First-principles data

With r2SCAN+U, we obtain for Ba16Mn7VO32 (C2/m) a net magnetization of 0.00 Bohr magnetons per atom.
With r²SCAN, we obtain for Hf3Al2 (P4_2/mnm) a net magnetization of 0.00 Bohr magnetons per atom.
With r²SCAN, we obtain for ScCuGe (P6_3mc) a net magnetization of 0.00 Bohr magnetons per atom.
Calculations on Ag2BeSnSe4 (I-4) with r2SCAN+rVV10 yield a net magnetization of 0.00 Bohr magnetons per atom.
With r²SCAN, we obtain for zircon-type TmAsO4 (remark: 4f moments left out) a net magnetization of 0.00 Bohr magnetons per atom.
With HSE06+D3, we obtain for Cu2MgGeTe4 (I-42m) a net magnetization of 0.00 Bohr magnetons per atom.
With r2SCANh, we obtain for Sc7In24SbS48 (R3) a net magnetization of 0.00 Bohr magnetons per atom.
Calculations on Hf2CoP (P2_1/m) with GGA-PBEsol yield a net magnetization of 0.00 Bohr magnetons per atom.
With GGA-PBEsol, we obtain for Ni6PtSb (Fm-3m) a net magnetization of 0.00 Bohr magnetons per atom.
Calculations on IrCd7Zn8Sn16Sb32 (P-4) with r2SCAN+rVV10 yield a net magnetization of 0.00 Bohr magnetons per atom.
With r2SCAN+U, we obtain for Mn2V3O8 (C2/m) a net magnetization of 0.00 Bohr magnetons per atom.
Calculations on Ca(VO)2(PO4)2 (Fdd2) with r2SCAN+U (remark: the magnetic order is undecided) yield a net magnetization of 0.13 Bohr magnetons per atom.
With r²SCAN, we obtain for BaUO4 (Pbcm) a net magnetization of 0.00 Bohr magnetons per atom.
With r2SCANh, we obtain for MgHg2Te3 (Cc) a net magnetization of 0.00 Bohr magnetons per atom.
With r2SCAN+U, we obtain for wolframite-type MgWO4 (P2/c) a net magnetization of 0.00 Bohr magnetons per atom.
Calculations on Rb16Hg7MnF32 (P4/mmm) with r2SCAN0 (remark: the magnetic order is undecided) yield a net magnetization of 0.09 Bohr magnetons per atom.
With HSE, we obtain for Ca3HfV12O32 (C2/m) (remark: the magnetic order is undecided) a net magnetization of 0.12 Bohr magnetons per atom.
Calculations on Bi11In20RuSe48 (P1) with r2SCAN+rVV10 yield a net magnetization of 0.00 Bohr magnetons per atom.
With r2SCAN+rVV10, we obtain for TlPt2Se3 (P-3m1) a net magnetization of 0.00 Bohr magnetons per atom.
Calculations on SiSe2 (Ibam) with HSE06+D3 yield a net magnetization of 0.00 Bohr magnetons per atom.
Calculations on TaPd5 (C2/m) with r²SCAN yield a net magnetization of 0.00 Bohr magnetons per atom.
With r2SCAN+rVV10, we obtain for Sr3Mg7Sn4 (C2/m) a net magnetization of 0.00 Bohr magnetons per atom.
Calculations on La3Ni4Ga4 (I-43m) with r²SCAN yield a net magnetization of 0.11 Bohr magnetons per atom.
With GGA-PBEsol, we obtain for Ni2HfSi (P6_3/mmc) a net magnetization of 0.00 Bohr magnetons per atom.
With r²SCAN, we obtain for Nb2PdSn (Immm) a net magnetization of 0.00 Bohr magnetons per atom.
Calculations on Pb2HfF8 (C2/m) with r2SCAN+rVV10 yield a net magnetization of 0.00 Bohr magnetons per atom.
Calculations on Y2Si3 (P-1) with GGA-PBEsol yield a net magnetization of 0.00 Bohr magnetons per atom.
With r2SCAN+rVV10, we obtain for Sc7Ni2Te2 (Imm2) (remark: the magnetic order is undecided) a net magnetization of 0.06 Bohr magnetons per atom.
With r²SCAN, we obtain for SrCoB (P4/nmm) a net magnetization of 0.00 Bohr magnetons per atom.
With GGA-PBEsol, we obtain for Fe7Al12 (P-1) a net magnetization of 0.00 Bohr magnetons per atom.
Calculations on CdO (cadmium oxide) (Fm-3m) with r2SCANh yield a net magnetization of 0.00 Bohr magnetons per atom.
With r2SCAN+rVV10, we obtain for ordered ZnSe0.75S0.25 (R3m) a net magnetization of 0.00 Bohr magnetons per atom.